Relaxed structures from a DFT study of the gas-phase ligand exchange PtF6 + SiH2Cl2 → PtClF5 + SiH2ClF

They can include metastable forms and fragments. Learned potentials proposed many of the starting structures.

The products' complex (2 Cl, 6 F, 2 H, 1 Pt and 1 Si atoms, triplet), relaxed in ωB97X-D3(BJ):
12
pbc="F F F"
Pt -1.336 0.097 1.142
F 0.325 0.827 0.629
F -2.201 1.516 0.301
F -0.423 -1.301 1.976
F -1.275 1.085 2.74
F 0.807 0.918 -2.196
F -2.969 -0.627 1.661
Cl -1.432 -1.125 -0.842
Si 1.956 0.058 -1.533
H 2.594 0.696 -0.381
H 2.887 -0.388 -2.584
Cl 1.066 -1.757 -0.912

The reactants' complex (2 Cl, 6 F, 2 H, 1 Pt and 1 Si atoms, triplet), relaxed in ωB97X-D3(BJ):
12
pbc="F F F"
Pt -0.717 -1.479 0.385
F 0.867 -0.368 -0.409
F -1.534 0.15 0.826
F 0.151 -1.459 2.033
F -2.13 -2.451 1.097
F -1.557 -1.422 -1.277
F 0.147 -3.055 -0.078
Cl 0.959 3.884 -0.706
Si 1.055 1.326 -0.344
H 0.764 1.602 1.058
H 2.407 1.401 -0.898
Cl -0.413 1.871 -1.688

The products' complex (2 Cl, 6 F, 2 H, 1 Pt and 1 Si atoms, triplet), relaxed in ωB97X-D3(BJ):
12
pbc="F F F"
Pt 1.339 0.565 0.619
F -1.924 1.031 -0.987
F 0.914 2.305 0.149
F 1.646 1.139 2.39
F -0.577 0.25 0.888
F 1.592 -1.196 1.162
F 3.126 0.81 0.273
Cl 0.731 -0.184 -1.492
Si -1.398 -0.45 -0.768
H -2.421 -1.067 0.255
H -1.027 -1.806 -0.004
Cl -2.001 -1.397 -2.485

The reactants' complex (2 Cl, 6 F, 2 H, 1 Pt and 1 Si atoms, triplet), relaxed in ωB97X-D3(BJ):
12
pbc="F F F"
Pt -0.512 0.492 1.571
F 1.158 0.934 0.821
F -0.164 1.4 3.152
F 0.249 -1.061 2.258
F -2.177 0.009 2.226
F -1.221 2.032 0.803
F -0.83 -0.511 -0.237
Cl -0.611 -1.622 -2.841
Si 0.387 -0.488 -1.433
H 1.472 -1.233 -0.807
H 0.446 0.919 -1.811
Cl 1.806 -0.87 -3.701
